{"formula": "Sn₂PbSi", "sg": "P2₁/m", "case": "(010) slab, 6.7 Å thick film", "xc": "r²SCAN", "surface formation energy [J/m²]": 0.65}
{"formula": "In2AlP2Sb", "sg": "Imm2", "case": "(010) surface, 10.6 Å film", "xc": "r²SCAN", "remark": "doubtful: it includes the strain energy of another functional's geometry", "surface formation energy [J/m²]": 0.68}
{"formula": "PdNiGe", "sg": "P4/nmm", "case": "(100) slab, 7.2 Å thick film", "xc": "PBEsol", "surface formation energy [J/m²]": 1.77}
{"formula": "Hf₄N₃", "sg": "I4/mmm", "case": "(100) slab, 4.5 Å thick film", "xc": "r²SCAN", "surface formation energy [J/m²]": 1.69}
{"formula": "orthorhombic distrontium silicide", "case": "(010) slab, 10.3 Å thick film", "xc": "PBEsol", "remark": "doubtful: it includes the strain energy of another functional's geometry", "surface formation energy [J/m²]": 0.64}
{"formula": "LaAlO3", "sg": "I4/mcm", "case": "(100) surface, 5.4 Å film", "xc": "LDA", "surface formation energy [J/m²]": 1.55}
{"formula": "WC-type niobium nitride", "case": "(112̄0) slab, 5.9 Å thick film", "xc": "PBEsol", "surface formation energy [J/m²]": 3.17}
{"formula": "LiAlO2", "sg": "P41212", "case": "(001) surface, 7.9 Å film", "xc": "LAK", "remark": "doubtful: it includes the strain energy of another functional's geometry", "surface formation energy [J/m²]": 1.83}
{"formula": "zinc-blende ZnS", "case": "(110) slab, 17.1 Å thick film", "xc": "PBEsol", "surface formation energy [J/m²]": 0.54}
{"formula": "CaF2-type cobalt disilicide", "case": "(111) slab, 6.1 Å thick film", "xc": "PBEsol", "remark": "doubtful: it includes the strain energy of another functional's geometry", "surface formation energy [J/m²]": 1.67}
{"formula": "ordered Ga₀.₈Al₀.₂P₀.₄As₀.₆", "sg": "R3m", "case": "(112̄0) slab, 7.9 Å thick film", "xc": "PBEsol", "surface formation energy [J/m²]": 0.75}
{"formula": "CaZn₂Ge₂", "sg": "P4/nmm", "case": "(100) slab, 8.5 Å thick film", "xc": "PET-OMAD-S (machine-learned potential)", "surface formation energy [J/m²]": 0.77}
{"formula": "CoAgCu₃", "sg": "Imm2", "case": "(010) slab, 7.2 Å thick film", "xc": "PBEsol", "surface formation energy [J/m²]": 1.74}
{"formula": "KAgSb2S4", "sg": "C2", "case": "(100) surface, 6.8 Å film", "xc": "r²SCAN", "surface formation energy [J/m²]": 0.12}
{"formula": "VNiSi", "sg": "F-43m", "case": "(110) surface, 3.8 Å film", "xc": "PBEsol", "surface formation energy [J/m²]": 2.25}
{"formula": "Mo3Ru3Co", "sg": "R3m", "case": "(11-20) surface, 5.4 Å film", "xc": "PBEsol", "surface formation energy [J/m²]": 2.83}
{"formula": "Ti₂CN", "sg": "P3̄m1", "case": "(101̄0) slab, 10.4 Å thick film", "xc": "PBE", "surface formation energy [J/m²]": 2.36}
{"formula": "dimanganese phosphide", "sg": "P6̄2m", "case": "(101̄0) slab, 10.4 Å thick film", "xc": "PBEsol", "surface formation energy [J/m²]": 2.38}
{"formula": "ordered Sc₀.₅In₀.₅N", "sg": "R3̄m", "case": "(112̄0) slab, 8.2 Å thick film", "xc": "r²SCAN", "remark": "doubtful: it includes the strain energy of another functional's geometry", "surface formation energy [J/m²]": 2.38}
{"formula": "cubic indium nitride", "case": "(110) slab, 3.5 Å thick film", "xc": "PBEsol", "surface formation energy [J/m²]": 1.23}
{"formula": "CdHgTe2", "sg": "P3m1", "case": "(11-20) surface, 4.6 Å film", "xc": "optB86b-vdW", "remark": "doubtful: it includes the strain energy of another functional's geometry", "surface formation energy [J/m²]": 0.26}
{"formula": "W₃Ge₂Si₄", "sg": "C2/m", "case": "(100) slab, 8.0 Å thick film", "xc": "PET-OMat-S (machine-learned potential)", "surface formation energy [J/m²]": 1.84}
{"formula": "PdNi2", "sg": "P-3m1", "case": "(11-20) surface, 5.2 Å film", "xc": "MEAM (force field)", "surface formation energy [J/m²]": 1.74}
{"formula": "InTe", "sg": "Fm-3m", "case": "(110) surface, 20.0 Å film", "xc": "PET-OMat-S (machine-learned potential)", "surface formation energy [J/m²]": 0.24}
{"formula": "NaNiSe₂", "sg": "C2/c", "case": "(001) slab, 4.9 Å thick film", "xc": "PBEsol", "surface formation energy [J/m²]": 0.47}
{"formula": "InGaN2", "sg": "Pmc21", "case": "(010) surface, 11.7 Å film", "xc": "MACE-MPA-0+D3(BJ) (machine-learned potential)", "surface formation energy [J/m²]": 1.67}
{"formula": "Ga₃Ge₂", "sg": "R3̄m", "case": "(101̄1) slab, 7.9 Å thick film", "xc": "PET-OMAD-S (machine-learned potential)", "surface formation energy [J/m²]": 0.46}
{"formula": "BaSi2", "sg": "P6/mmm", "case": "(11-20) surface, 10.3 Å film", "xc": "PBE+D3", "remark": "doubtful: it includes the strain energy of another functional's geometry", "surface formation energy [J/m²]": 0.44}
{"formula": "ordered AlP₀.₇₅As₀.₂₅", "sg": "R3m", "case": "(112̄0) slab, 5.9 Å thick film", "xc": "PBE", "surface formation energy [J/m²]": 0.88}
{"formula": "TlYS₂", "sg": "R3̄m", "case": "(112̄0) slab, 5.9 Å thick film", "xc": "PBEsol", "surface formation energy [J/m²]": 0.83}
{"formula": "B1 zinc oxide", "case": "(110) slab, 10.7 Å thick film", "xc": "PBE", "surface formation energy [J/m²]": 1.38}
{"formula": "beta-LiAl", "sg": "Fd-3m", "case": "(110) surface, 9.0 Å film", "xc": "r²SCAN+D3(BJ)", "remark": "doubtful: it includes the strain energy of another functional's geometry", "surface formation energy [J/m²]": 0.99}